DFT results

At the RPBE level, the fcc Au Σ5 (430)/(100)[001] ATGB (remark: not checked against measurements) shows a work of separation of 0.94 J m⁻². At the DFT-r2SCAN level, the Σ13 (31-40)[0001] symmetric tilt grain boundary in hcp Os (remark: not checked against measurements) shows a work of separation of 5.98 J m⁻². At the RPBE level, the Σ89 (13 3 0)[001] symmetric tilt grain boundary in bcc W (remark: not checked against measurements) shows a work of separation of 4.95 J m⁻². At the DFT-r2SCAN level, the Σ13 (510)[001] symmetric tilt grain boundary in fluorite CoSi2 (remark: not checked against measurements; may include another fault beside the boundary; a lower structure may exist; may depend on the cell's size) shows a work of separation of 3.49 J m⁻².